DFT results

When the reaction Ir(EtCp)(cod)* → Ir(cyclo[C(CHCH3)CHCHCHCH])(cod)* + H* on Ir(211) precovered with 5.5 H per nm² (1.82 nm² cell, cod: 1,5-cyclooctadiene) is calculated with rev-vdW-DF2 (remark: this method missed its lab check on clean surfaces' barriers; an adsorbate's ring lies on the surface, and has nearly left its metal), the barrier height from the adsorbed reactant to the transition state is 0.68 eV.
When the reaction CH3OH* → CH2OH* + H* on Ru(0001) precovered with 1.3 (Cp) per nm² (1.59 nm² cell) is calculated with rev-vdW-DF2 (remark: this method missed its lab check on clean surfaces' barriers), the barrier height from the adsorbed reactant to the transition state is 0.69 eV and the reverse activation barrier from the separately adsorbed products is 0.96 eV.
When H₂O₂* → OOH* + H* on Mo(110) precovered with 12.5 CO/nm² (simulation cell of 1.12 nm² in the surface plane) is calculated with r2SCAN+rVV10//rev-vdW-DF2 (remark: the same calculation in rev-vdW-DF2 missed its lab check on clean surfaces' barriers; the barrier may be far too high, as the path may not begin at the reactant's lowest pose; only an estimate, as no saddle converged; a reactant or product has no intact minimum), the barrier height from the adsorbed reactant to the transition state is 0.68 eV.
We ran RPBE//rev-vdW-DF2 on the reaction NO* → N* + O* on Rh(100) and found that its barrier height from the adsorbed reactant to the transition state is 0.75 eV.